crystal, space group, system, method, remark, result
oxygen vacancy in amorphous In–Ga–O (In:Ga = 1:2), -, "sample #2 (180 atoms), Fermi level at the CBM, relative to ½O₂", HSE06 (relaxed in HSE06), a learned potential made the glass; not checked against measurements, formation energy at the most stable site (charge 0) 2.45 eV
gas-phase dissociation MoCl2(PMe3)2 → MoCl2(PMe3) + PMe3, -, -, B2GP-PLYP-D3(BJ)//ωB97X-D3(BJ), not checked against measurements; a ground state's spin is unsure, bond dissociation energy at 0 K 1.63 eV
Al₂SiO₅ with an amorphous structure, -, one triplet O2 molecule, rev-vdW-DF2 on r2SCAN+rVV10 geometries, not checked against measurements; a learned potential made the glass; the search can miss sites where the gas takes an electron or reacts; in some cells counted from a lower form of the glass, "solution energy at the lowest site (from the free gas, negative if bound, median over 5 cells) 0.14 eV"
interstitial H in the subsurface of Al-terminated Al₃Ti(110), -, "energetically most favourable site up to 2.15 Å into the slab, at 1.4 H atoms per square nanometre", rev-vdW-DF2, this method missed its lab check on pure metals, "absorption energy (H taken from gaseous ½ H2, negative if exothermic) 0.10 eV; energy relative to H on the surface 0.25 eV"
aqueous cleavage of the Si-N bond of Si(OH)2-NH in the ring Si(OH)2NH(SiH2NH)3 (a cluster model of silicon nitride) by water, -, "neat H₂O, associative path, 3 added explicit H₂O", PBE0-D3(BJ)/SMD//B3LYP-D4, this method missed its lab check, Gibbs energy of the product complex relative to the separated reactants (25 °C) -15.6 kJ/mol
the reaction cyclo[C(CH2)CHCHCHCH]* → cyclo[C(CH)CHCHCHCH]* + H* on Si-terminated PtSi(011) (axes b < a < c), -, -, rev-vdW-DF2, not checked against measurements, reaction energy (each species adsorbed separately) 0.58 eV
H₂(ads) on F-precovered Ir(111) with an F areal density of 7.8 × 10^14 cm⁻², -, surface cell area 1.03 nm², rev-vdW-DF2, this method missed its lab check on clean surfaces; an adsorbed state may be short-lived; it binds differently on the clean surface, change in adsorption energy from the clean surface (positive if weaker) -0.67 eV
amorphous In-Ga-Zn-O (In:Ga:Zn = 4:1:1), -, "O atom (neighbours Zn at 1.89 Å (which has 4 O), Zn at 1.96 Å (5 O), In at 1.98 Å (5 O); 2.5 Å from the defect) at an O vacancy holding one H (charge -1; as H on metal; the missing O was bonded to 4 In; nearest metals Ga at 1.7 Å, In at 1.7 Å, In at 1.8 Å, In at 3.2 Å and Zn at 3.6 Å)", LAK on r2SCAN geometries, "such values missed their lab check; a learned potential made the glass; it may ionize in a larger cell; metals trap two of the electrons, and in HSE06 such forms are almost never as stable as charge +1", quadrupole coupling C_Q of ¹⁷O -4.37 MHz; field-gradient asymmetry η 0.80
gaseous SiCl3(dmae), -, name: trichloro(2-dimethylaminoethoxy)silane, ωB97X-D3(BJ), -, zero-point energy 4.153 eV
gas-phase protolysis Ir(EtCp)(cod) + CH3OH → Ir(CH3O)(cod) + EtCpH, -, "EtCpH: 1-ethylcyclopentadiene, cod: 1,5-cyclooctadiene", ωB97M-V//ωB97X-D3(BJ), "this method missed its lab check on activation energies; the saddle lies below the separated products; part of the path wasn't followed, so the barrier may be higher", "activation enthalpy at 298 K (from separated reactants, singlet path) 112.3 kJ/mol"
"HfO₂:Zr in the polar orthorhombic phase at 50% cation substitution, the dopants filling adjacent (010) cation planes in turn", -, "Hf₁₆Zr₁₆O₆₄ cell relaxed to zero stress, spatially uniform P reversal passing through the tetragonal configuration", r2SCAN+rVV10, -, volume per cation site (at the transition state) 33.55 Å³; computed band gap (at the transition state) 4.88 eV
isolated system of one neutral carbon atom and one neutral bismuth atom, -, "lowest-lying state found, central collision (b = 0), energy in the centre-of-mass frame", scalar-relativistic MP2, "not checked against measurements; lacks spin-orbit coupling, which matters here", distance of closest approach (at 1 eV) 1.581 Å; distance of closest approach (at 3 eV) 1.506 Å; distance of closest approach (at 10 eV) 1.359 Å; distance of closest approach (at 30 eV) 1.168 Å; distance of closest approach (at 100 eV) 0.913 Å
clean 2×1 surface of pseudomorphic Ge₀.₈₇₅Sn₀.₁₂₅(001) with the Ge in-plane lattice parameter (in-plane strain −1.9%), -, "reaction SiH4(g) → SiH3* + H* (dissociative adsorption) at the two atoms of one dimer (bare Ge and bare Ge), 2.56 nm² surface cell", r2SCAN+rVV10, one random arrangement of the alloy, length of the new Si-Ge bond in the product 2.37 Å; length of the new H-Ge bond in the product 1.54 Å
monoclinic hafnium dioxide, P2₁/c, "substitutional Sn on the Hf site (SnHf), charge 0, atom: O with 1 Sn at 2.11 Å and 3 Hf at 2.18 to 2.28 Å, 2.1 Å from the defect", HSE06 ΔSCF on r2SCAN geometries, such values missed their lab check, core-level O 1s binding-energy shift (relative to the same site in the perfect crystal) 0.09 eV; core-level O 1s binding-energy shift (relative to the mean over O's sites in the perfect crystal) 0.35 eV
La-doped zinc-blende Ga₀.₇₅Sc₀.₂₅N (16.7% of cations replaced), -, "zero pressure, one Ga₂₈Sc₁₂La₈N₄₈ SQS", r2SCAN+rVV10, -, effective coordination number of Ga 4.0; mean bond length of Ga 1.977 Å; effective coordination number of Sc 3.9; mean bond length of Sc 2.083 Å; effective coordination number of La 3.9; mean bond length of La 2.365 Å
zinc-blende InP, F-43m, "vacancy of In, charge -2, spin 1/2, about C3v symmetry, nucleus: P with 3 In at 2.51 to 2.53 Å, 4.0 Å from the atom with the most spin, mean of 3 alike", HSE06, the isotropic part lacks core polarization, principal ³¹P hyperfine value (smallest in size) 36.0 MHz; principal ³¹P hyperfine value (middle in size) 36.3 MHz; principal ³¹P hyperfine value (largest in size) 51.4 MHz
amorphous In₂O₃ with one O atom replaced by F, -, averaged across sites, HSE06 (relaxed in HSE06), a learned potential made the glass; not checked against measurements; the sites that gave a value needn't be typical, "reaction energy of filling the O vacancy (negative if favourable) (from ½F2, charge +2 when empty and +1 when filled, Fermi level at the conduction band minimum) -3.92 eV"
H at an interstitial site in amorphous In-Ga-Zn oxide (In:Ga:Zn = 1:3:6 at. ratio), -, independent structural model 4 with 154 atoms, HSE06 (relaxed in HSE06) + transition-state theory with r2SCAN prefactors, "a learned potential made the glass; the activation energy is too high, to judge by measurements", "log10 of the defect's diffusivity in cm²/s (charge +1, at 100 °C) -15.0; log10 of the defect's diffusivity in cm²/s (charge +1, at 200 °C) -12.0; log10 of the defect's diffusivity in cm²/s (charge +1, at 300 °C) -10.2; log10 of the defect's diffusivity in cm²/s (charge +1, at 400 °C) -8.9"
"wurtzite AlN alloyed with B and Y at 12.5% and 12.5% of the cation sites, respectively", -, "zero pressure, one Al₃₆B₆Y₆N₄₈ SQS", LDA, the same calculation in r2SCAN+rVV10 missed its lab check, electromechanical coupling kt² 12.3 %
amorphous SiO2, -, "reaction Si-O + HBr → Si-Br + H-O of one molecule with one Si-O bond, at one 1.63 Å bond picked for a low transition state, with the attacked Si bonded to 4 O, and the leaving O to 2 Si at an angle of 122° to the bond", r2SCAN+rVV10, this method missed its lab check on reaction energies; a learned potential made the glass, "free energy of reaction (each gas at 1 bar, 25 °C) 1.01 eV; free energy of reaction (each gas at 1 bar, 400 °C) 1.54 eV; free energy of reaction (each gas at 1 bar, 900 °C) 2.21 eV"
ditantalum nitride, P3̄1m, interstitial Mn diffusion, PBEsol on r2SCAN geometries, not checked against measurements, "migration barrier (within the (001) plane) 1.03 eV; migration barrier (in all three dimensions) 1.40 eV; solution energy at the highest saddle (against bulk Mn) 6.15 eV; energy of the true interstitial above the lowest form, where it takes a host atom's site 0.00 eV; migration barrier as a true interstitial, never resting on a host atom's site 1.03 eV"
NbCl5 adsorbed on bare RuAl(110), -, "coverage 1.00 per nm², intact", r2SCAN+rVV10, "this method missed its lab check; at best metastable, as a reacted form is lower in r2SCAN+rVV10", adsorption energy (negative if bound) -3.98 eV
an intermediate of the gas-phase ligand exchange TiCl4 + Al(C2H5)3 → Ti(C2H5)Cl3 + Al(C2H5)2Cl, -, "singlet, with both the old and the new bonds", ωB97X-D3(BJ), -, Ti-Cl distance (bond that the reaction breaks) 2.58 Å; Ti-Cl Mayer bond order (bond that the reaction breaks) 0.50; Al-C distance (bond that the reaction breaks) 2.03 Å; Al-C Mayer bond order (bond that the reaction breaks) 0.63; Ti-C distance (bond that the reaction forms) 2.43 Å; Ti-C Mayer bond order (bond that the reaction forms) 0.52
wurtzite GaN with Zn on 12.5% of the cation sites and Sn on 12.5% of the cation sites, -, "stress-free, one quasi-random Ga36Zn6Sn6N48 cell", r²SCAN, not checked against measurements, static permittivity perpendicular to c (at fixed strain) 10.70; static permittivity along c (at fixed strain) 12.06